Simulation summary

Task: estimate the r2SCAN+rVV10 result for Rb4ZnSb2 (R-3m, rhombohedral).
Answer: field gradient Vzz (Zn) -14.2 ×10²¹ V/m², field gradient's asymmetry (Zn) 0.00, quadrupole coupling size (Zn) 41.8 MHz, highest NQR line (Zn) 12.5 MHz, field gradient Vzz (Sb) 10.7 ×10²¹ V/m² and field gradient's asymmetry (Sb) 0.00

Q: What does r2SCAN meta-GGA give for TiSnSb (Fddd, orthorhombic)?
A: The field gradient Vzz (Ti) is -4.04 ×10²¹ V/m², the field gradient's asymmetry (Ti) is 0.31, the quadrupole coupling size (Ti) is 24.1 MHz, the highest NQR line (Ti) is 5.12 MHz, the field gradient Vzz (Sn) is -30.2 ×10²¹ V/m² and the field gradient's asymmetry (Sn) is 0.38.

Task: estimate the r2SCAN meta-GGA result for ZrTi4Zn (P4/mmm, tetragonal).
Answer: field gradient Vzz (Zr) -7.83 ×10²¹ V/m², field gradient's asymmetry (Zr) 0.00, quadrupole coupling size (Zr) 33.3 MHz, highest NQR line (Zr) 9.99 MHz, field gradient Vzz (Zn) -1.73 ×10²¹ V/m² and field gradient's asymmetry (Zn) 0.00

Task: estimate the r2SCAN meta-GGA result for Cr2CoNi (Pmmm, orthorhombic).
Answer: field gradient Vzz (Cr) -1.40 ×10²¹ V/m², field gradient's asymmetry (Cr) 0.08, quadrupole coupling size (Cr) 5.07 MHz, highest NQR line (Cr) 2.54 MHz, field gradient Vzz (Co) 1.46 ×10²¹ V/m² and field gradient's asymmetry (Co) 0.24

Q: What does r2SCAN+U give for Na2CuVF7 (Pnma, orthorhombic)?
A: The field gradient Vzz (Cu) is -22.4 ×10²¹ V/m², the field gradient's asymmetry (Cu) is 0.06, the quadrupole coupling size (Cu) is 119 MHz, the highest NQR line (Cu) is 59.7 MHz, the field gradient Vzz (V) is -8.66 ×10²¹ V/m² and the field gradient's asymmetry (V) is 0.68.

Q: What does r2SCAN+rVV10 give for C18H10Br2N2O2S (C2/c, monoclinic)?
A: The field gradient Vzz (Br) is 74.3 ×10²¹ V/m², the field gradient's asymmetry (Br) is 0.10, the quadrupole coupling size (Br) is 555 MHz and the highest NQR line (Br) is 278 MHz.

Q: What does r2SCAN+rVV10 give for C14H11NO4 (C2/c, monoclinic)?
A: The field gradient Vzz (N) is -7.37 ×10²¹ V/m², the field gradient's asymmetry (N) is 0.65, the quadrupole coupling size (N) is 3.64 MHz and the highest NQR line (N) is 3.32 MHz.

Q: What does r2SCAN+rVV10 give for C30H30Fe2N6O11 (C2)?
A: The field gradient Vzz (Fe) is -8.10 ×10²¹ V/m² and the field gradient's asymmetry (Fe) is 0.49.

Q: What does r2SCAN meta-GGA give for SrRu2AsP (I4mm, tetragonal)?
A: The field gradient Vzz (Sr) is -4.81 ×10²¹ V/m², the field gradient's asymmetry (Sr) is 0.00, the quadrupole coupling size (Sr) is 35.5 MHz, the highest NQR line (Sr) is 5.91 MHz, the field gradient Vzz (Ru) is 4.95 ×10²¹ V/m² and the field gradient's asymmetry (Ru) is 0.38.

Q: What does r2SCAN meta-GGA give for K2(O2)Cl (I4/mmm, tetragonal)?
A: The field gradient Vzz (K) is -0.41 ×10²¹ V/m², the field gradient's asymmetry (K) is 0.49, the quadrupole coupling size (K) is 0.592 MHz, the highest NQR line (K) is 0.308 MHz, the field gradient Vzz (Cl) is -0.39 ×10²¹ V/m² and the field gradient's asymmetry (Cl) is 0.12.

Task: estimate the r2SCAN+rVV10 result for RbGa3S5 (P2_1/c, monoclinic).
Answer: field gradient Vzz (Rb) -2.60 ×10²¹ V/m², field gradient's asymmetry (Rb) 0.75, quadrupole coupling size (Rb) 8.38 MHz and highest NQR line (Rb) 4.56 MHz

Q: What does r2SCAN+rVV10 give for RbHgCl2F (P2_1/m, monoclinic)?
A: The field gradient Vzz (Rb) is -3.97 ×10²¹ V/m², the field gradient's asymmetry (Rb) is 0.90, the quadrupole coupling size (Rb) is 12.8 MHz, the highest NQR line (Rb) is 7.22 MHz, the field gradient Vzz (F) is 12.5 ×10²¹ V/m² and the field gradient's asymmetry (F) is 0.10.

Q: What does r2SCAN meta-GGA give for V2H (I41/amd)?
A: The field gradient Vzz (V) is -0.62 ×10²¹ V/m², the field gradient's asymmetry (V) is 0.62, the quadrupole coupling size (V) is 0.784 MHz, the highest NQR line (V) is 0.161 MHz, the field gradient Vzz (H) is 1.21 ×10²¹ V/m² and the field gradient's asymmetry (H) is 0.02.

Task: estimate the r2SCAN meta-GGA result for Ba12CaAu6 (Im-3, cubic).
Answer: field gradient Vzz (Ba) -3.34 ×10²¹ V/m², field gradient's asymmetry (Ba) 0.80, quadrupole coupling size (Ba) 19.1 MHz, highest NQR line (Ba) 10.5 MHz and field gradient Vzz (Ca) 0.00 ×10²¹ V/m²

Task: estimate the r2SCAN meta-GGA result for FeSn3 (I41/acd).
Answer: field gradient Vzz (Fe) -2.79 ×10²¹ V/m² and field gradient's asymmetry (Fe) 0.04

Q: What does r2SCAN+U give for Co2P5O16 (P2/c, monoclinic)?
A: The field gradient Vzz (Co) is -2.93 ×10²¹ V/m², the field gradient's asymmetry (Co) is 0.19, the quadrupole coupling size (Co) is 29.8 MHz and the highest NQR line (Co) is 6.36 MHz.

Q: What does r2SCAN meta-GGA give for MgZnNI (Pnma, orthorhombic)?
A: The field gradient Vzz (Mg) is -5.65 ×10²¹ V/m², the field gradient's asymmetry (Mg) is 0.25, the quadrupole coupling size (Mg) is 27.2 MHz, the highest NQR line (Mg) is 8.06 MHz, the field gradient Vzz (Zn) is -22.4 ×10²¹ V/m² and the field gradient's asymmetry (Zn) is 0.05.

Q: What does r2SCAN meta-GGA give for TbRh2B2C (I4/mmm, tetragonal)?
A: The field gradient Vzz (Rh) is 12.9 ×10²¹ V/m², the field gradient's asymmetry (Rh) is 0.00, the field gradient Vzz (B) is -1.48 ×10²¹ V/m², the field gradient's asymmetry (B) is 0.00, the quadrupole coupling size (B) is 1.45 MHz and the highest NQR line (B) is 0.726 MHz.

Q: What does r2SCAN meta-GGA give for Ca2RuAgN (P4/mmm, tetragonal)?
A: The field gradient Vzz (Ca) is -3.96 ×10²¹ V/m², the field gradient's asymmetry (Ca) is 0.69, the quadrupole coupling size (Ca) is 3.91 MHz, the highest NQR line (Ca) is 0.794 MHz, the field gradient Vzz (Ru) is -22.0 ×10²¹ V/m² and the field gradient's asymmetry (Ru) is 0.00.

Q: What does r2SCAN meta-GGA give for LaPdIn (P-62m, hexagonal)?
A: The field gradient Vzz (La) is 5.18 ×10²¹ V/m², the field gradient's asymmetry (La) is 0.56, the quadrupole coupling size (La) is 25.8 MHz, the highest NQR line (La) is 5.35 MHz, the field gradient Vzz (In) is 2.62 ×10²¹ V/m² and the field gradient's asymmetry (In) is 0.71.

Q: What does r2SCAN meta-GGA give for LiPbF3 (R3c)?
A: The field gradient Vzz (F) is 2.52 ×10²¹ V/m² and the field gradient's asymmetry (F) is 0.97.

Q: What does r2SCAN meta-GGA give for Ag5Se (Cmmm, orthorhombic)?
A: The field gradient Vzz (Se) is 3.76 ×10²¹ V/m² and the field gradient's asymmetry (Se) is 0.27.

Task: estimate the r2SCAN meta-GGA result for Sc3NiSi3 (Pnma).
Answer: field gradient Vzz (Ni) -2.05 ×10²¹ V/m², field gradient's asymmetry (Ni) 0.61, quadrupole coupling size (Ni) 8.04 MHz and highest NQR line (Ni) 4.26 MHz

Q: What does r2SCAN+rVV10 give for CeHICl (P6_3mc, hexagonal)?
A: The field gradient Vzz (H) is -0.38 ×10²¹ V/m², the field gradient's asymmetry (H) is 0.00, the quadrupole coupling size (H) is 0.026 MHz, the highest NQR line (H) is 0.020 MHz, the field gradient Vzz (I) is 6.82 ×10²¹ V/m² and the field gradient's asymmetry (I) is 0.08.